First-principles data

With HSEsol, we obtain for monoclinic chromium tetraphosphide (CrP$_4$) (C2/c) a μ$_{spin}$(Cr) of 1.68 μB.
With r2SCANh, we obtain for orthorhombic chromium dichloride (CrCl$_2$) (Pnnm) a μ$_{spin}$(Cr) of 3.44 μB. In the lab, it shows an ordered moment of 3.86 μB (distorted rutile, for Cr).
Calculations on spinel ZnCr2S4 (Fd-3m) with BLYP yield a μ$_{spin}$(Cr) of 2.67 μB.
Calculations on Cr3Ir (Pm-3n) with BEEF-vdW yield a μ$_{spin}$(Cr) of 1.34 μB.
Calculations on Cr3B4 (Immm) with BLYP yield a μ$_{spin}$(Cr) of 0.00 μB.
Calculations on tetragonal yttrium chromate(V) (YCrO$_4$) (I4$_1$/amd) with PBE+D3 (remark: D3 may have made this false) yield a μ$_{spin}$(Cr) of 0.75 μB.
Calculations on monoclinic chromous sulfide (CrS) (C2/c) with MS2 yield a μ$_{spin}$(Cr) of 3.21 μB. As measured, it has an ordered moment of 3.4 μB (monoclinic, for Cr, neutron diffraction).
Calculations on B20 chromium monosilicide with vdW-DF2 yield a μ$_{spin}$(Cr) of 0.49 μB.
Calculations on monoclinic K$_3$Cr$_2$P$_3$S$_{12}$ (P2$_1$/c) with RPBE (remark: it relaxed far from the starting structure) yield a μ$_{spin}$(Cr) of 2.69 μB.
With vdW-DF3-opt2, we obtain for chromium germanium carbide MAX phase a μ$_{spin}$(Cr) of 0.62 μB.
With rVV10, we obtain for tetragonal Cr$_5$Ge$_3$ (I4/mcm) a μ$_{spin}$(Cr) of 1.12 μB.
With vdW-DF2, we obtain for D8m Cr$_5$Si$_3$ a μ$_{spin}$(Cr) of 0.00 μB and a μ$_{spin}$(Si) of 0.00 μB.